Formula & Space group & Method & Mean electron effective mass [m_e] \\
\hline
AgCuIn$_{2}$SeS$_{3}$ & P1 & AK13 & 0.21 \\